α-nickel(II) molybdate, Re dopant on a Mo site (site 2 of 2), 1/4 substitution by r2SCAN+rVV10 -> net spin moment of the cell 7 μB, largest spin moment on one atom 1.652 μB
monoclinic Co1 O4 V1 (C2/m), Sn dopant on a vanadium site, 1/6 substitution by r²SCAN -> net spin moment of the cell 3 μB, largest spin moment on one atom 1.742 μB
tetragonal Fr2 H4 Mg1 (I4/mmm), neutral H vacancy (6-fold site), 35-atom supercell by r2SCAN+D3(BJ)-ATM -> net spin moment of the cell 1 μB, largest spin moment on one atom 0.019 μB
Mg6NiO8 (Fm-3m), neutral Li interstitial, 60-atom cell by optB86b-vdW+U -> net spin moment of the cell 1 μB, largest spin moment on one atom 1.015 μB
tetragonal Cu2 O8 Sr5 (I4/mmm), neutral interstitial B atom, 45-atom supercell by r2SCAN+D3(BJ)-ATM (remark: doubtful: the moment doesn't fit the electron count, so bands are partly filled on this k-mesh) -> net spin moment of the cell 0.778 μB, largest spin moment on one atom 0.206 μB
cubic Cs3 F1 O4 Te1 (P-43m), As dopant on an O site, 1/16 substitution by TASK -> net spin moment of the cell 0.999 μB, largest spin moment on one atom 0.405 μB
trigonal I1 K1 O6 Pt1 (P312), F dopant on an O site, 1/18 substitution by LDA -> net spin moment of the cell 1 μB, largest spin moment on one atom 0.195 μB
orthorhombic Ag1 Cs2 Cu1 O4 (Amm2), neutral Cs vacancy (6-fold site), 32-atom supercell by LDA+U -> net spin moment of the cell 0.997 μB, largest spin moment on one atom 0.089 μB